When ZrO2 (monoclinic, P21/c) is measured, the mean surface energy is 1.9 J/m² (surface enthalpy, derived from calorimetric data). revPBE gives the (010) surface of ZrO2 [Pca21] (15.3 Å film) (remark: doubtful: it includes the strain energy of another functional's geometry) a surface energy γ of 1.41 J m⁻².

DFT (LDA) predicts that the point defect v_{Al}^0 (next to 1 Al and 3 S) in ordered AlSe0.5S0.5 [No. 187] (cell size N_atoms = 32) (remark: doubtful: the moment doesn't fit the electron count, so bands are partly filled on this k-mesh) has a M_tot per cell of 0.554 Bohr magnetons and a maximum local spin moment of 0.031 Bohr magnetons.

PET-OMAD-S (machine-learned potential) predicts that chalcopyrite GaAgS2(110) surface (thickness t = 6.0 Å) has a surface energy γ of 0.42 J m⁻².

SevenNet-0 (machine-learned potential) gives Cl substituting for O (site 1 of 3) in ScLuAl2O6 [P-3m1] (1 in 18) a substitution energy of 4.52 eV.

DFT-HSE06 predicts that the point defect v_{I}^0 in a sheet of MgI2 (cell size N_atoms = 36) has a theoretical width of the largest electronic gap close to EF of 2.600 eV, a theoretical HOMO-LUMO energy gap ΔEHL of 1.331 eV, a M_tot per cell of 1 Bohr magnetons and a maximum local spin moment of 0.032 Bohr magnetons.

r²SCAN+D4 gives the point defect v_{As}^0 in WZ AlAs (72-site supercell, μ_Al at the Al-rich limit) (remark: doubtful: it includes the strain energy of another functional's geometry) a defect formation energy of 3.49 eV.

DFT-PBE gives CuAu-type BiNa(110) surface (thickness t = 7.2 Å) a density of states N(E) averaged over approximately EF ± 0.2 eV of 0.958 states/eV per atom.

DFT (LDA) predicts that C14 Os2Zr(10-10) surface (thickness t = 13.4 Å) (remark: doubtful: it includes the strain energy of another functional's geometry) has a surface energy γ of 3.41 J m⁻².

WC gives the (010) surface of FeB-type LaSi [Pnma] (6.0 Å film) (remark: doubtful: it includes the strain energy of another functional's geometry) a surface energy γ of 1.15 J m⁻².

DFT-PBEsol gives the point defect v_{Sc}^0 (site 4 of 4) in In2Sc4YN7 [No. 8] (cell size N_atoms = 28) a M_tot per cell of 1.029 Bohr magnetons and a maximum local spin moment of 0.188 Bohr magnetons.

DFT-PBE gives PtBa2H6(110) surface [No. 64] (thickness t = 8.2 Å) a valence band maximum below the vacuum level of 3.73 eV.

DFT-PBEsol gives InGaAlP3 [C2221] a lattice parameter a of 5.587 Å, a lattice parameter b of 16.81 Å and a lattice parameter c of 5.589 Å.

PET-OMAD-S (machine-learned potential) predicts that SnZnCa2 [No. 38] has a shear modulus (VRH average) of 20.37 GPa, a Young's modulus (Voigt–Reuss–Hill average) of 51.29 GPa, a Poisson's ratio (Voigt–Reuss–Hill average) of 0.259, a longitudinal wave velocity of the polycrystalline aggregate of 3.925 km s⁻¹, a polycrystalline shear wave velocity of 2.239 km s⁻¹ and an elastic-constant Debye temperature TD of 246.9 K.

DFT-PBE gives CsInI2 [P-3m1] an atomic volume of 51.8 Å³/atom.

DFT-PBEsol gives the (010) surface of Nb2AsP [Imm2] (3.4 Å film) an average distance from each atom to its closest neighbor of 2.430 Å, a slab thickness d between the centres of the outermost atoms of 4.782 Å and a minimum interatomic distance of 2.393 Å.

DFT-PBE gives TcAgO4 [No. 88] an E_form of -1.11 eV per atom.

PBE+D3(BJ) gives a nanosheet of HfSSe [No. 156] (2-layer slab) a cleavage energy of 0.43 J m⁻².

DFT-PBE gives a neutral Sn-on-Se antisite in a sheet of SnSe2 (under +0.5% of biaxial strain in its plane, 36-atom cell) a thickness d from the bottommost to the topmost atom of 4.044 Å, an average outward breathing displacement of the defect's nearest neighbours of 0.185 Å and a displacement d_max of the most displaced host atom of 0.722 Å.

LAK gives C substituting for Ge (next to 2 Si and 2 Sn) in SnSi2Ge3 [Cm] (under +2.4% of biaxial strain in the (001) plane, 1 in 15) (remark: doubtful: it includes the strain energy of another functional's geometry) a substitution energy of 2.06 eV.

DFT-PBE predicts that AlInPAs(11-20) surface [No. 160] (thickness t = 8.2 Å) has a theoretical energy band gap of 1.37 eV.

DFT-r2SCAN gives the point defect C_{i}^0 in Sn2Si4C5Ge [No. 8] (36-atom cell, chemical potentials of the pure elements) a defect formation energy of 3.72 eV.

DFT-r2SCAN predicts that a nanosheet of ordered W0.5Mo0.5O3 [No. 6] (2-layer slab) has a theoretical minimum direct band gap of 1.994 eV.

rSCAN predicts that chalcopyrite SnZnSb2 has a theoretical HOMO-LUMO energy gap ΔEHL of 0.130 eV.

HSE06@PBE predicts that GeSi2N4(010) surface [No. 11] (thickness t = 6.0 Å) has a theoretical minimum direct band gap of 2.797 eV.

DFT-PBE gives Mo3V(010) surface [No. 65] (thickness t = 6.6 Å) a density of states N(E) averaged over approximately EF ± 0.2 eV of 1.086 states/eV per atom.

HSE06@PBE gives the (010) surface of KLiAu2S2 [Amm2] (14.7 Å film) (remark: doubtful: the cells may differ in a second way, such as a distortion that only some of them made, so their differences needn't come from the stated change) a theoretical minimum direct band gap of 2.479 eV.

AM05 gives the (001) surface of Fe4Co [I4/mmm] (7.1 Å film) a density of states N(E) averaged over approximately EF ± 0.2 eV of 1.217 states/eV per atom, a degree of spin polarisation around EF of -74.48 % and a maximum local spin moment of 3.052 Bohr magnetons.

PBE+D3(BJ) gives a nanosheet of MoSeTe [No. 8] (1 ML) an electron affinity of 3.65 eV.

DFT-PBE gives In2Ba4S5Te2(100) surface [No. 127] (thickness t = 12.7 Å) a valence band maximum below the vacuum level of 4.91 eV.

DFT-PBE predicts that GeSiO4 [C2221] has an atomic volume of 15.2 Å³/atom.

HSE06@PBE predicts that a nanosheet of ordered In0.5Ga0.5Se [No. 160] (4-layer slab) has a theoretical minimum direct band gap of 1.250 eV.

PBE+D3(BJ) predicts that a sheet of NbSnS4 [P2/m] (3 layers) has a theoretical energy band gap of 0.00 eV.